When Se substituting for As at the Ga core of a 30° Shockley partial in gallium(III) arsenide (space group F-43m, #216) (Burgers vector 1/6⟨112⟩, line along ⟨110⟩, glide plane (111), core structure: glide set, with its core atoms paired along the line, one defect per 16.0 Å of line) is calculated with r²SCAN, the dNN(Se), bulk, q = +1 is 2.56 Å and the Löwdin atomic charge on Se in the bulk (q = +1) is 0.00 e.